Calculated properties

Q: What does r2SCAN meta-GGA give for monoclinic Pb<sub>4</sub>AtI<sub>7</sub> in Cm, No. 8?
A: The conduction-band effective mass is 0.34 mₑ.

Q: What does DFT (PBEsol) give for the (110) surface of tetragonal BiNiO<sub>4</sub> in I4<sub>1</sub>md, No. 109 (4.7 Å film)?
A: The largest on-site spin moment is 0.629 μ_B.